Relaxed structures from a DFT study of Sc on Mg's site next to Sc on Mg's site in MgO (Fm-3m)

They can include metastable forms, forms that only their symmetry keeps from distorting, and reference structures, such as a clean host or a free molecule. Many lattices were held, and may come from another functional. Learned potentials proposed many of the starting structures, and made any amorphous part.

A supercell with the defect (78 Mg, 80 O and 2 Sc atoms, net moment 2 μB), relaxed in HSE06:
160
Lattice="4.2038 8.4076 -8.4076 8.4076 8.4076 4.2038 8.4076 -8.4076 4.2038" pbc="T T T"
O 8.42 4.201 -6.29
Mg 4.178 6.33 -6.265
Mg 8.421 6.305 -6.295
Mg 6.305 8.422 -6.296
O 6.313 6.314 -6.239
Mg 12.579 0.053 -4.203
O 8.399 2.109 -4.2
Mg 10.497 2.113 -4.202
O 12.603 2.116 -4.203
Mg 4.199 4.202 -4.184
O 6.309 4.199 -4.189
Mg 8.412 4.205 -4.195
O 10.511 4.207 -4.199
Mg 12.611 4.206 -4.203
O 4.196 6.311 -4.191
Mg 6.307 6.309 -4.185
O 8.414 6.307 -4.196
Mg 10.512 6.307 -4.201
O 6.307 8.414 -4.197
Mg 8.41 8.41 -4.204
O 10.511 8.408 -4.205
O 8.41 10.51 -4.207
Mg 10.519 10.519 -4.206
O 10.473 12.63 -4.206
O 12.455 14.869 -4.204
Mg 6.303 -0.001 -2.097
O 8.4 0.001 -2.099
Mg 10.5 0.007 -2.101
O 12.608 0.014 -2.088
O 2.101 2.107 -2.104
Mg 4.202 2.099 -2.097
O 6.302 2.099 -2.098
Mg 8.404 2.1 -2.101
O 10.507 2.105 -2.1
Mg 12.611 2.108 -2.097
O 14.714 2.107 -2.099
O 4.2 4.203 -2.1
Mg 6.304 4.201 -2.1
O 8.408 4.204 -2.102
Mg 10.513 4.203 -2.103
O 12.615 4.205 -2.103
Mg 14.715 4.205 -2.104
O 6.305 6.306 -2.103
Mg 8.409 6.309 -2.105
O 10.513 6.306 -2.104
Mg 12.615 6.306 -2.104
O 14.714 6.305 -2.105
Mg 6.309 8.409 -2.104
O 8.411 8.41 -2.106
Mg 10.511 8.411 -2.107
O 12.613 8.403 -2.101
Mg 14.714 8.402 -2.098
Mg 8.41 10.511 -2.108
O 10.513 10.514 -2.107
Mg 12.612 10.496 -2.094
O 14.715 10.496 -2.088
Mg 10.495 12.613 -2.094
Mg 14.737 12.587 -2.061
O 12.603 12.604 -2.036
O 10.502 -4.203 0.006
Mg 6.312 -2.103 0.003
O 8.403 -2.103 0.003
Mg 10.5 -2.102 0.007
O 2.083 0.037 0.001
Mg 4.194 -0.01 0.002
O 6.303 -0.001 0.002
Mg 8.404 -0.002 -0.001
O 10.506 -0.002 -0.001
Mg 12.611 0.007 0.007
Mg 2.101 2.11 0.001
O 4.203 2.101 0.001
Mg 6.303 2.099 -0.001
O 8.406 2.096 -0.007
Mg 10.51 2.096 -0.007
O 12.615 2.104 0
Mg 14.717 2.103 0
Mg 4.202 4.203 -0.003
O 6.3 4.203 -0.008
Mg 8.407 4.201 -0.02
O 10.517 4.198 -0.014
Mg 12.621 4.203 -0.008
O 14.718 4.205 -0.004
Mg 16.809 4.205 -0.004
Mg 6.302 6.305 -0.01
O 8.405 6.31 -0.016
Mg 10.514 6.308 -0.02
O 12.619 6.305 -0.007
Mg 14.714 6.307 -0.002
O 16.802 6.314 -0.002
Mg 18.864 6.338 -0.001
Mg 8.411 8.413 -0.01
O 10.511 8.414 -0.009
Mg 12.611 8.405 0.001
O 14.709 8.406 0.005
Mg 16.803 8.419 0.002
O 18.88 8.444 0.001
Mg 10.511 10.513 -0.002
O 12.61 10.503 0.008
Mg 14.71 10.504 0.01
O 8.4 4.196 2.035
O 10.518 6.313 2.035
Mg 6.311 -4.205 2.109
O 8.407 -4.203 2.104
Mg 10.506 -4.204 2.102
O 6.31 -2.103 2.108
Mg 8.406 -2.103 2.103
O 10.506 -2.103 2.102
Mg 12.608 -2.101 2.103
O 4.203 -0.001 2.101
Mg 6.306 0 2.102
O 8.407 -0.005 2.099
Mg 10.51 -0.006 2.096
O 12.614 -0.003 2.1
Mg 4.204 2.102 2.101
O 6.307 2.103 2.103
Mg 8.408 2.087 2.092
O 10.513 2.088 2.087
Mg 12.621 2.095 2.1
O 14.72 2.101 2.098
Mg 6.292 4.204 2.09
Mg 10.535 4.179 2.06
O 12.626 4.201 2.088
Mg 14.72 4.202 2.097
O 16.812 4.205 2.102
O 6.293 6.308 2.086
Mg 8.384 6.33 2.06
Mg 12.625 6.305 2.094
O 14.716 6.305 2.101
Mg 16.808 6.308 2.107
O 18.902 6.309 2.115
O 8.406 8.421 2.087
Mg 10.509 8.421 2.093
O 12.608 8.404 2.107
O 10.509 -4.203 4.202
O 8.409 -2.102 4.204
Mg 10.51 -2.104 4.202
O 12.61 -2.105 4.198
Mg 8.409 -0.008 4.202
O 10.517 -0.014 4.202
Mg 12.624 -0.011 4.201
O 14.721 -0.006 4.199
Mg 10.542 2.048 4.203
O 8.426 2.065 4.202
O 12.648 2.066 4.203
Mg 14.726 2.09 4.201
O 16.819 2.103 4.198
O 10.665 4.048 4.204
Mg 12.665 4.171 4.205
O 14.727 4.196 4.205
Mg 16.815 4.202 4.205
Sc 8.515 4.311 4.203
Sc 10.402 6.198 4.204
O 12.648 6.287 4.206
O 12.608 -4.203 6.299
Mg 12.606 -2.101 6.298
O 12.608 -0.003 6.305
Mg 14.708 0.006 6.303
Mg 12.617 2.096 6.307
O 14.716 2.105 6.306
Mg 16.815 2.108 6.301
